Calculated properties

Calculations on orthorhombic rubidium beryllium chloride RbBeCl3 (Cmc21) (uniaxial strain ∥ [001]: +2.4%) with GGA-PBEsol yield a static dielectric constant ε0 of 5.9. Calculations on tetragonal manganese aluminum silicide Mn4Al3Si (P4/mmm) (+1.5% isotropic strain within the (001) plane) with SCAN+rVV10 yield a N(E) within ~0.2 eV of EF of 0.706 states/eV per atom, a spin polarization near EF of -44.56 % and a maximum local spin moment of 2.946 μB. With PBEsol+SOC, we obtain for trigonal intermetallic Nb2V2Au3 (P3m1) (remark: not the ground state) a N(E) within ~0.4 eV of EF of 1.125 states/eV per atom, a maximum local spin moment of 1.482 μB and a magnitude of the largest atomic orbital magnetic moment of 0.080 μB. With mBEEF, we obtain for tetragonal dizirconium silicide (Zr2Si) (I4/mcm) (-0.8% isotropic strain within the (001) plane) a N(E) within ~0.2 eV of EF of 0.482 states/eV per atom, an energy difference ΔE with respect to the unstrained lattice of 2.237 meV atom⁻¹ and a ⟨σ∥⟩ (tension positive) of -2.163 GPa. With GAM, we obtain for RbKLi2Te2 (P4mm) a single-crystal elastic constant C33 of 25.51 GPa, a single-crystal elastic constant C44 of 8.98 GPa, a Poisson's ratio from the Hill-averaged bulk and shear moduli of 0.248, a polycrystalline longitudinal elastic wave velocity vl of 3.066 km/s, a transverse elastic wave velocity in the polycrystal of 1.776 km/s and a Debye characteristic temperature from elastic data of 182.0 K. Calculations on tetragonal AgGa3As2Te2 (P-4m2) with r2SCAN meta-GGA (remark: doubtful: the gap is so narrow that the bands may be inverted) yield a mh* (harmonic average over directions) of 0.094 m_0. With GGA-PBEsol, we obtain for tetragonal intermetallic TaPt2Cu (I4/mmm) (remark: without LO-TO splitting) a highest optical phonon frequency at Γ of 185 cm-1. Calculations on tetragonal intermetallic LaSc2Ni (P4/mmm) with r2SCAN+rVV10 yield a calculated electronic band gap of 0.00 eV. Calculations on tetragonal yttrium vanadium bismuth oxide Y2VBiO8 (I-4m2) with HSE06 hybrid DFT yield a calculated electronic band gap of 3.35 eV. Calculations on Mg2ZrS4 (C2/m) with M05 yield a calculated electronic band gap of 3.14 eV. Calculations on orthorhombic Rb2K2SeS (Pmn21) (+0.5% isotropic strain within the (010) plane) with r2SCAN meta-GGA yield a static dielectric constant ε0 of 8.1. With HSE06 hybrid DFT, we obtain for orthorhombic intermetallic HfWPt4 (Pmmm) a lowest Γ-point phonon frequency excluding acoustic modes (imaginary reported as negative) of 76.81 cm-1. With SevenNet-0 (machine-learned potential), we obtain for Sr2Co6Al3Ga (P-6m2) a VRH shear modulus G of 53.53 GPa, a Hill-averaged Young's modulus of 138.6 GPa, a maximum zone-centre vibrational frequency of the computational cell of 394.7 cm-1, a mixing enthalpy with respect to P6/mmm SrCo3Ga2 and P6/mmm SrCo3Al2 of -2.034 meV atom⁻¹, a Poisson's ratio from the Hill-averaged bulk and shear moduli of 0.294 and a polycrystalline longitudinal elastic wave velocity vl of 5.595 km/s. With HSE06 hybrid DFT, we obtain for tetragonal platinum palladium silver silicide PtPdAgSi (P4mm) a calculated electronic band gap of 0.00 eV. Calculations on tetragonal Sn3Ge2Si (I-4m2) with SevenNet-0 (machine-learned potential) yield a VRH shear modulus G of 15.69 GPa, a Hill-averaged Young's modulus of 42.62 GPa, a single-crystal elastic constant C11 of 71.97 GPa, a single-crystal elastic constant C12 of 38.13 GPa, a single-crystal elastic constant C13 of 40.19 GPa and a single-crystal elastic constant C33 of 69.07 GPa. Calculations on triclinic VCr3SeS5 (P1) with HISS (remark: not the ground state) yield a volume per atom of 18.2 Å³/atom. With r2SCAN+SOC, we obtain for tetragonal intermetallic CaAg4Zn2 (I4/mmm) a volume per atom of 18.3 Å³/atom. With HSE06 hybrid DFT, we obtain for Li2O (Pnma) (-1.2% biaxial strain in the (001) plane) a calculated minimum direct band gap of 7.672 eV. Calculations on tetragonal indium aluminum antimonide InAlSb2 (I-42d) with HSE06 hybrid DFT yield a calculated electronic band gap of 1.21 eV. Calculations on K2NaLiS2 (P-4m2) with PET-OMat-S (machine-learned potential) yield a VRH shear modulus G of 13.66 GPa, a Hill-averaged Young's modulus of 34.69 GPa, a single-crystal elastic constant C11 of 44.53 GPa, a single-crystal elastic constant C12 of 13.03 GPa, a single-crystal elastic constant C13 of 17.97 GPa and a single-crystal elastic constant C33 of 39.24 GPa. Calculations on cubic strontium ruthenium aluminum oxide Sr2RuAlO6 (Fm-3m) with MS1 (remark: not the ground state) yield a calculated electronic band gap of 0.45 eV. With PBEsol+D3(BJ), we obtain for tetragonal Al5P2As3 (I-4m2) (remark: doubtful: it includes the strain energy of another functional's geometry) a formation energy from the elements of -0.41 eV/atom. With WC, we obtain for hexagonal potassium indium oxide KInO2 (P63/mmc) (at the lattice parameters of KRhO2) a calculated electronic band gap of 2.95 eV. Calculations on NaMoTl2F6 (Fm-3m) with PBEsol+SOC yield a maximum local spin moment of 2.493 μB and a magnitude of the largest atomic orbital magnetic moment of 0.072 μB. With HSE06 hybrid DFT, we obtain for hexagonal Hf4InGeN2 (P-6m2) (at the lattice parameters of Hf4InSnN2) a N(E) within ~0.2 eV of EF of 0.322 states/eV per atom. Calculations on rhombohedral In2Al3N2Sb3 (R3m) with r2SCAN+D4 yield a N(E) within ~0.2 eV of EF of 0.201 states/eV per atom. Calculations on orthorhombic La2CuAuZn4Ge2 (Amm2) with AM05 (remark: doubtful: it includes the strain energy of another functional's geometry) yield a formation energy from the elements of -0.52 eV/atom. Calculations on trigonal intermetallic W2RhCuAl8 (P312) with GGA-PBEsol yield a N(E) within ~0.4 eV of EF of 0.510 states/eV per atom, a VRH shear modulus G of 59.40 GPa, a Hill-averaged Young's modulus of 157.3 GPa, a single-crystal elastic constant C11 of 198.1 GPa, a single-crystal elastic constant C12 of 121.7 GPa and a single-crystal elastic constant C13 of 110.3 GPa. Calculations on rhombohedral Ba2NF (R-3m) with rev-vdW-DF2 yield a calculated electronic band gap of 0.92 eV. With SCAN, we obtain for Mo2CuAl (I4/mmm) (on the lattice of V2CuAl) a N(E) within ~0.2 eV of EF of 0.445 states/eV per atom and an avg. Fermi velocity vF of 6.256 10⁵ m/s. Calculations on orthorhombic intermetallic MnCo (Pmma) (-0.5% isotropic strain within the (001) plane) with HSE06 hybrid DFT yield a lowest Γ-point phonon frequency excluding acoustic modes (imaginary reported as negative) of 162.6 cm-1. Calculations on rhombohedral zirconium carbide Zr3C2 (R-3m) with LDA (VWN) yield a N(E) within ~0.2 eV of EF of 0.433 states/eV per atom.